Simulation summary

As measured, ZrO2 (phase not stated) has an electron affinity of 2.4 eV. The (010) facet of ZrO2 (zirconium(IV) oxide) (C2/m) (16.3 Å film) was studied in r²SCAN, where its EA equals 2.43 eV.
Within PBEsol, the point defect Sn_{Si} in cobalt nickel silicide (CoNi3Si8) (Fmmm) (1 in 16) is found to have a mean density of states in a window of roughly ±0.4 eV centred on E_F of 0.216 states/eV per atom.
Within mBEEF, copper tantalum antimonide (CuTa2Sb3) (P-4m2) is found to have a mean density of states in a window of roughly ±0.4 eV centred on E_F of 0.500 states/eV per atom.
Within r2SCAN+rVV10, the Mg-Mn-Au compound MgMnAu2 (Fm-3m) is found to have a net spin moment of 1.08 μB/atom.
magnesium cadmium selenide (Mg2CdSe3) (Cc) was studied in HSE06, where its ρ equals 4.060 g/cm³, its mean NN distance equals 2.586 Å, its a equals 7.358 Å, its lattice parameter b equals 12.74 Å, its c equals 7.365 Å and its cell angle beta (conventional cell) equals 109.5 degrees.
yttrium zirconium arsenide (Y2ZrAs3) (I4/mmm) was studied in PET-OMat-S (machine-learned potential), where its C44 equals 35.31 GPa, its Poisson's ratio (Hill) equals 0.248, its polycrystalline longitudinal elastic wave velocity v_l equals 5.133 km/s, its aggregate shear-wave velocity V_S equals 2.970 km/s and its θ_D from the mean sound velocity equals 344.8 K.
A neutral Mn interstitial in Mn4FeGe3 (P-31m) (32-atom cell, from the pure elements) was studied in AM05 (remark: doubtful: it includes the strain energy of another functional's geometry), where its defect formation enthalpy ΔH_f equals 0.85 eV.
Within PBEsol, the Ti-Ta-Nb-Mn compound Ti2Ta3NbMn6 (I4mm) is found to have an E_f of -0.28 eV/atom.
The point defect Cr_{Si} (site 2 of 3) in HP2-silicon(IV) sulfide (1 in 12) was studied in LDA (remark: doubtful: it includes the strain energy of another functional's geometry), where its energy of substitution equals 1.44 eV.
Within N12-SX, In5AlAs6 (P31m) is found to have a theoretical minimum direct energy gap of 0.905 eV.
C2 Sb2 Ti3 V1(11-20) surface (P3m1) (6.4 Å film) was studied in PBEsol, where its surface energy σ equals 1.98 J/m2.
The point defect Mg_{Al} in Ti-Cu-Al compound TiCu2Al (Fm-3m) (1 in 8) was studied in SevenNet-0 (machine-learned potential), where its energy of substitution equals 0.80 eV.